{"formula": "ordered Sb2S0.5Te2.5", "sg": "Cm, monoclinic", "case": "sheet, 1 ML", "xc": "HSE06+D3", "computed band gap [eV]": 1.03}
{"formula": "Au5Cu4Ga2", "sg": "C2/m, monoclinic", "xc": "HSE06", "computed band gap [eV]": 0.00}
{"formula": "NiPt2Zn", "sg": "I4/mmm, tetragonal", "case": "(100)-oriented surface, d_slab = 7.8 Å", "xc": "TM", "computed band gap [eV]": 0.00}
{"formula": "AgAl2CuTe4", "sg": "I-42m, tetragonal", "case": "(100)-oriented surface, d_slab = 6.1 Å", "xc": "N12", "computed band gap [eV]": 0.87}
{"formula": "platinum monoboride (PtB)", "case": "(100) film, roughly 8 Å in thickness, outermost Pt sites occupied by Co", "xc": "PBEsol", "computed band gap [eV]": 0.00}
{"formula": "AgNbSe3", "sg": "Cmcm, orthorhombic", "case": "(100)-oriented surface, d_slab = 3.5 Å", "xc": "HSE06", "computed band gap [eV]": 1.44}
{"formula": "Ni2Au3CuSn6", "sg": "P-31m", "case": "(11-20) surface, 3.6 Å film", "xc": "HSE12", "computed band gap [eV]": 0.00}
{"formula": "N2SbU2", "sg": "I4/mmm, tetragonal", "xc": "PBEsol+D3(BJ)-ATM", "computed band gap [eV]": 0.00}
{"formula": "ScAlTa2O8", "sg": "Cmmm", "case": "(010) surface, 10.1 Å film", "xc": "HSEsol", "computed band gap [eV]": 3.65}
{"formula": "Zr3PtPd2Zn3", "sg": "P-62m", "case": "(10-10) surface, 6.2 Å film", "xc": "r2SCAN", "computed band gap [eV]": 0.00}
{"formula": "ordered Sn0.5Ge0.5Te0.25Se0.75", "sg": "Cm, monoclinic", "xc": "SCAN0", "computed band gap [eV]": 1.16}
{"formula": "Hf2ZrN2O3", "sg": "Amm2", "xc": "HSE06", "computed band gap [eV]": 4.33}